According to LAK on r2SCAN geometries, CdTe:In (F-43m, N_In = 9.0×10²⁰ cm⁻³, 6.25% of Cd sites) (periodically repeated neutral impurity, at the pure host's r2SCAN+rVV10 lattice constants, SOC not included) (remark: not checked against measurements; its carriers are neither clearly free nor bound) has a mean energy of the majority-spin In s level in the conduction band (above the valence band edge) of 1.64 eV, a bottom of the majority-spin In s level in the conduction band (above the valence band edge) of 1.48 eV, a top of the majority-spin In s level in the conduction band (above the valence band edge) of 1.70 eV, a filling of the majority-spin In s level in the conduction band of 96 % and a share on In of the majority-spin In s level in the conduction band of 31 %.